CdZn4S4Se (space group No. 160) by DFT (PBEsol) => mean electron mass 0.11 m_e